Computed values

We ran r²SCAN+SOC on Pb4S2SeTe in P4mm (+3% strain applied along the [100] axis) and found that its cell volume per atom is 30 Å³ per atom.
We ran SevenNet-0+D3(BJ) (machine-learned potential) on ZnIn2ZrN4 in I-4 (remark: without LO-TO splitting) and found that its ω_max(Γ) is 651 cm^-1.